First-principles data

amorphous Al2O3 with 7.2 OH per nm², MoF6 adsorbed on a full inhibitor layer of ethanol (bound by EtOH + OH* → C2H5O* + H2O; 5.4 per nm²), less one molecule per cell,, 1.11 nm² cell by r²SCAN+rVV10 (remark: one patch of a glass that a learned potential made; the slab has a lower form) => d_min(F_molecule–Al_surface) 1.99 angstrom, height of the precursor's Mo relative to the undisturbed layer's topmost non-H atom -0.1 angstrom, net Bader charge of the adsorbed molecule -0.49 e